Calculated properties

* VCo9Al2 (P4/mmm): r2SCAN (remark: doubtful) lattice constant a 3.566 Å, lattice constant c 10.69 Å
* CaZnPH (P63mc, No. 186), (11-20) surface plane, 7.9 Å film: HISS calculated band gap 2.58 eV
* ordered Hf0.5Zr1.5C (P-3m1, No. 164): PET-OMAD-S (machine-learned potential) bulk modulus 112 GPa
* Ba3Pd4Zn4 (I-43m), (100) surface, 7.9 Å film: r2SCAN density of states within about 0.2 eV of the Fermi level 0.470 states/eV per atom
* Pd7ZnSb2As2 (C2/m, No. 12): r2SCAN density of states within about 0.4 eV of the Fermi level 0.430 states/eV per atom
* Fe3Ga intermetallic (Pm-3n, No. 223), manganese dopant on an iron site (Mn_Fe), 1 in 24: PBEsol substitution energy 0.29 eV
* Al3As2Sb (Pmn21, No. 31), zinc dopant on an aluminum site (Zn_Al) (next to 4 As), 8.33% Zn: HSE06 calculated gap between filled and empty levels 0.000 eV
* MgZn2Se3 (I-4m2): PET-OMat-S (machine-learned potential) volume 24.7 Å³/atom